Simulation summary

In7P4As3 (space group #160)
functional: EV93
directionally averaged hole effective mass (harmonic mean): 0.139 m_0

AlScBi2O6 (space group #146), -0.75% isotropic strain within the (0001) plane
functional: N12
direction-averaged optical dielectric constant: 5.816
static refractive index n(0) averaged over directions: 2.412
birefringence (n_e − n_o): -0.067

Ba2InO3Cl (space group P4/nmm)
functional: r2SCAN+D3(BJ)
volume: 19.1 Å^3/atom

NiPd2Ag2 (space group #10)
functional: LDA
magnetization M: 0.12 μ_B/atom

Cu2RuTa (space group #139)
functional: PET-MAD-S 1.6 (machine-learned potential)
ΔH_f: -0.08 eV per atom

NiAg3 (space group I4/mmm)
functional: r2SCAN+rVV10
volume: 15.2 Å^3/atom

ordered Hf0.5Zr0.5TiP (space group #107)
functional: optB88-vdW
mean density of states in a window of roughly ±0.2 eV centred on E_F: 0.503 states/eV per atom

CrTe2 (space group #194)
functional: r2SCAN+rVV10
remark: not the ground state; doubtful
calculated density: 6.892 g cm⁻³
average nearest-neighbor distance: 2.620 Å
a: 3.474 Å
lattice parameter c: 14.16 Å
average of the 6 shortest interatomic distances from the Cr site: 2.620 Å

ordered HgSn0.5Si0.5As2 (space group #82), -1% isotropic strain within the (001) plane
functional: r²SCAN
ε_⊥ (normal to the (001) plane): 1.183 %

PdCoRuW (space group #47)
functional: HSE06
theoretical E_g: 0.00 eV

SnScSbTe4 (space group #160)
functional: DD-PBE0
theoretical E_g^dir: 0.591 eV

VZr2HfN4 (space group #156)
functional: GGA-PBEsol
incompressibility: 275 GPa